Task: estimate the r2SCAN+rVV10 result for orthorhombic HoLiGe2Te4 [Cmmm] (remark: 4f moments left out).
Answer: net spin moment 0.00 Bohr magnetons per atom

Task: estimate the r²SCAN result for IrSiAsP [P21/c].
Answer: net spin moment 0.00 Bohr magnetons per atom

Q: What does r²SCAN give for orthorhombic InBa2LiTe3 [Cmce]?
A: The net spin moment is 0.00 Bohr magnetons per atom.

Q: What does HSE06 give for monoclinic GaInAuAgO4 [P2/c]?
A: The net spin moment is 0.00 Bohr magnetons per atom.

Q: What does r²SCAN give for monoclinic GaTm5Te4 [C2/m] (remark: 4f moments left out)?
A: The net spin moment is 0.00 Bohr magnetons per atom.

Q: What does r²SCAN give for trigonal Al2BaGe2 [P-3m1]?
A: The net spin moment is 0.00 Bohr magnetons per atom.

Task: estimate the r²SCAN result for hexagonal Ti3Zr6Au2N8 [P6_3/mmc].
Answer: net spin moment 0.00 Bohr magnetons per atom

Task: estimate the r²SCAN result for hexagonal Cu3Ni2Y [P6/mmm].
Answer: net spin moment 0.00 Bohr magnetons per atom

Q: What does r2SCAN+rVV10 give for tetragonal In3RbAs2Te2 [I-4m2]?
A: The net spin moment is 0.00 Bohr magnetons per atom.

Task: estimate the r²SCAN result for monoclinic ZrThO4 [P2_1].
Answer: net spin moment 0.00 Bohr magnetons per atom

Q: What does r2SCAN+rVV10 give for triclinic TcBi30PbSe40S8 [P1] (remark: the magnetic order is undecided)?
A: The net spin moment is 0.04 Bohr magnetons per atom.

Q: What does r²SCAN give for tetragonal Cr3Si4 [I4/mmm]?
A: The net spin moment is 0.00 Bohr magnetons per atom.